First-principles data

* HfMn₆Ge₆ (space group No. 191), neutral germanium-site vacancy (site 3 of 3), supercell of 39 atoms: DFT-PBEsol D(E) averaged from about 0.4 eV below to about 0.4 eV above E_F 0.638 states/eV per atom, electron spin polarization in an energy window around E_F 11.49 %, total magnetic moment per cell 33.45 μB, largest single-site spin moment (m_max) 2.106 μB
* ScPt₂Sn (space group No. 194), neutral oxygen interstitial defect, supercell of 32 atoms: HSE12s D(E) averaged from about 0.4 eV below to about 0.4 eV above E_F 0.305 states/eV per atom
* AuCu₅ (space group No. 189), neutral copper-site vacancy (next to 3 Au and 9 Cu), supercell of 36 atoms: DFT-r2SCAN D(E) averaged from about 0.4 eV below to about 0.4 eV above E_F 0.288 states/eV per atom
* Fe₂TlS₂ (space group No. 139): BLYP D(E) averaged from about 0.4 eV below to about 0.4 eV above E_F 0.504 states/eV per atom